DFT results

hydroxylated α-Al2O3(0001), with 15.3 bridging OH per nm², ordered monolayer of the aminosilane C16H21NSi (O-H* + R-SiMe2(NMe2) → O-SiMe2R* + HNMe2, R = biphenyl-4-yl), 2.56 molecules per nm², 2 per cell by rev-vdW-DF2 -> mean molecule–substrate bond count 1 per molecule, mean bond length between adsorbate Si and surface O 1.67 Å
clean Cu2O(111) surface, ordered monolayer of the phosphonic acid C2H7O3P (R-PO(OH)2 → RPO3H* + H*, R = ethyl, H* on a surface anion), surface density 3.23 molecules per nm², 1 in each cell by rev-vdW-DF2 (remark: a non-stoichiometric surface may be more stable; includes a rearrangement of the surface) -> mean molecule–substrate bond count 1 per molecule, O–Cu adsorption bond length (O of the molecule, Cu of the surface) 1.85 Å